Simulation summary

rhombohedral calcium tantalum nitride CaTaN2 (R-3m)
functional: HSEsol+SOC
theoretical energy band gap: 0.00 eV

hexagonal Ta-Al compound TaAl2 (P6222), 10 GPa
functional: DFT (r2SCAN)
lattice constant a: 4.873 Å
c: 6.816 Å
density ρ: 8.350 g/cc
average nearest-neighbor distance ⟨dNN⟩: 2.664 Å
average of the 10 shortest interatomic distances from the Al site: 2.759 Å

epsilon-ZrH2 (I4/mmm)
functional: OFR2
DOS within ~0.4 eV of EF: 0.228 states/eV per atom

VRuIrGa (F-43m)
functional: DFT (r2SCAN)
V/N: 13.6 Å^3/atom

tetragonal ordered Sn0.25Ge0.75 (P-4m2)
functional: hybrid DFT (HSE06)
remark: doubtful: it includes the strain energy of another functional's geometry
formation enthalpy: 0.05 eV per atom

tetragonal Na2Bi2O2SSe (P4mm), under uniaxial strain of -0.75% in the [001] direction
functional: DFT (r2SCAN)
average strain perpendicular to the loading direction: 0.167 %

CrB-type nickel monoboride, sheared by +4.5% between the [100] and [010] axes
functional: DFT (r2SCAN)
theoretical energy band gap: 0.00 eV
expt.: unstrained NiB (Cmcm): band gap = 0 eV (metallic, no gap)

monoclinic La4PAsSb2 (P2/m), under uniaxial strain of -1% in the [001] direction
functional: DFT (r2SCAN)
V/N: 31.8 Å^3/atom

rock-salt columbium carbide (Fm-3m), under uniaxial strain of +0.75% in the [111] direction
functional: PBEsol+DMFT
largest local d moment surviving at long times in the paramagnet: 0.000 μB
maximum equal-time d-shell moment: 1.653 μB
ratio of the quasiparticle effective mass to the band mass: 1.053

GaClBr2 (P1), on the lattice of InClBr2
functional: rVV10
remark: without LO-TO splitting
highest-frequency Γ mode without LO–TO splitting: 243 cm⁻¹

tetragonal Cs2MoOF5 (I4mm), biaxially strained by -1.2% in the (001) plane
functional: hybrid DFT (HSE06)
net magnetization: 0.11 μ_B/atom

monoclinic yttrium scandium gallium nitride YSc3Ga2N6 (P2/m)
functional: DFT (r2SCAN)
reciprocal of the direction-averaged inverse hole effective mass: 0.341 m₀

monoclinic La2C2P4ClF (Pm)
functional: DFT (PBEsol)
frequency of the lowest Γ-point optical mode (negative values denote imaginary frequencies): 54.00 cm⁻¹

trigonal strontium tungsten fluoride SrWF6 (P312)
functional: BEEF-vdW
formation enthalpy: -2.96 eV per atom

rhombohedral Ba-Rh-Sn compound BaRh2Sn (R-3m)
functional: SG4
V/N: 24.5 Å^3/atom

monoclinic cesium sodium indium iodide Cs2NaInI4 (P2/m), biaxially strained by +2% in the (001) plane
functional: DFT (LDA)
theoretical energy band gap: 2.41 eV